Task: estimate the MACE-MPA-0 (machine-learned potential) result for a neutral Ir-site vacancy (VIr) (8-fold site) in Ir₂Ni₃Cu₃Al₈ (P4mm) (32-atom simulation cell, with respect to the elemental phases).
Answer: ΔEf 2.0 eV

Q: What does PET-MAD-S 1.6 (machine-learned potential) give for a neutral native Cd interstitial (Cdᵢ) in Cd₇Se₆Te (R3m) (42-atom simulation cell, with respect to the elemental phases)?
A: The ΔEf is 1.8 eV.

Task: estimate the DFT (r2SCAN) result for neutral Li at an interstitial site (Liᵢ) in Sc₅AlN₆ (Cmmm) (24-atom simulation cell, with respect to the elemental phases).
Answer: ΔEf 2.7 eV

Task: estimate the PET-OMat-S (machine-learned potential) result for a neutral Cu-site vacancy (VCu) in CrPt₆Cu (Fm-3m) (32-atom simulation cell, with respect to the elemental phases).
Answer: ΔEf 0.9 eV